DFT results

[r²SCAN on HSE06 geometries] monoclinic HfO2 (space group P21/c), Sn on Hf's site next to a vacancy of O, charge +1, spin 1/2, on the O site with 3 Hf at a mean 2.08 Å, about C1 symmetry, nucleus: O with 3 Hf at 2.12 to 2.23 Å and 1 Sn at 2.27 Å, 2.27 Å from the atom with the most spin (remark: this charge is never the stable one): C_Q(¹⁷O) = -1.99 MHz, Voronoi spin population of the atom = 0.053 electrons